rev-vdW-DF2 run on Mo2SSe3 [P3m1], neutral molybdenum monovacancy (V_Mo) (next to 6 Se), 24 atoms/cell finished: theoretical E_LUMO − E_HOMO = 0.000 eV
RPBE run on Pb2SnSe3 [P-1], thallium atom occupying a tin lattice site (Tl_Sn), site fraction 1/4 finished: theoretical E_LUMO − E_HOMO = 0.000 eV
DFT-PBE run on 2H-WSe2 [P63/mmc], neutral W vacancy, 24-atom cell (remark: doubtful: the moment doesn't fit the electron count, so bands are partly filled on this k-mesh) finished: theoretical E_LUMO − E_HOMO = 0.000 eV
AM05 run on Li2Sb2Se3S [P1] finished: theoretical E_LUMO − E_HOMO = 0.000 eV
DFT-HSE06 run on Ge3Si [P3m1], neutral Ge vacancy (site 6 of 9), 48-atom cell (remark: doubtful: the moment doesn't fit the electron count, so bands are partly filled on this k-mesh) finished: theoretical E_LUMO − E_HOMO = 0.000 eV, total magnetic moment per cell = 0.994 μ_B, max. atomic spin moment ms = 0.161 μ_B
DFT-PBE run on Si6GeSn5 [P3m1] finished: theoretical E_LUMO − E_HOMO = 0.000 eV
B3LYP run on sodium octafluoroprotactinate [I4/mmm], strontium atom occupying a sodium lattice site (Sr_Na) (site 1 of 2), site fraction 1/6 (remark: doubtful: the k-mesh, or the interpolation on it, may be too coarse) finished: theoretical E_LUMO − E_HOMO = 0.461 eV
HSE03 run on GeTi2VO8 [Cmm2], neutral Ge-on-Ti antisite (site 1 of 2), 24-atom cell finished: theoretical E_LUMO − E_HOMO = 2.529 eV, total magnetic moment per cell = 2 μ_B, max. atomic spin moment ms = 0.986 μ_B
mBJ run on In2Ga3AsSb4 [Cm], germanium atom occupying an indium lattice site (Ge_In) (next to 2 As and 2 Sb), with 25% germanium finished: theoretical E_LUMO − E_HOMO = 0.000 eV
DFT-HSE06 run on Hf2TiVO8 [P1], neutral oxygen monovacancy (v_O) (next to 2 Hf and 1 V), 36 atoms/cell finished: theoretical E_LUMO − E_HOMO = 1.059 eV, total magnetic moment per cell = 3 μ_B, max. atomic spin moment ms = 1.259 μ_B
HSE06@PBE run on Ge3Si3N8 [Cc], carbon atom occupying a nitrogen lattice site (C_N) (site 1 of 8), site fraction 1/16 finished: theoretical E_LUMO − E_HOMO = 2.286 eV, total magnetic moment per cell = 1 μ_B, max. atomic spin moment ms = 0.251 μ_B
mBJ run on HfSnO4 [Cmmm], nitrogen atom occupying an oxygen lattice site (N_O) (next to 2 Hf and 1 Sn), biaxial ε∥ = -0.8% on (010) ≡ {110}_tet, 6.25% N finished: theoretical E_LUMO − E_HOMO = 3.773 eV
DFT-PBEsol run on In4Ga2P3As3 [P1], neutral indium monovacancy (V_In) (site 1 of 4), 24 atoms/cell finished: theoretical E_LUMO − E_HOMO = 0.000 eV
revPBE run on Ti3O [P-31c] finished: theoretical E_LUMO − E_HOMO = 0.000 eV
DFT-PBEsol run on InAlSb2 [R3m], Si substituting for Al, 25% Si finished: theoretical E_LUMO − E_HOMO = 0.000 eV
DFT-PBEsol run on SnSi3Ge4 [P1], Bi substituting for Ge (site 1 of 4), 1 in 16 finished: theoretical E_LUMO − E_HOMO = 0.000 eV